P on S's site in free-standing monolayer WS2 (2H) under 2% biaxial compression; dielectric-dependent range-separated hybrid r2SCAN; stable charge state at midgap Fermi level: -1 e; stable charge state, max.: 0.00 e; most negative stable charge state: -1 e
adatom of H on free-standing monolayer WSe2 (2H) under 2% biaxial compression; dielectric-dependent range-separated hybrid r2SCAN; stable charge state at midgap Fermi level: 0.00 e; stable charge state, max.: 1 e; most negative stable charge state: -1 e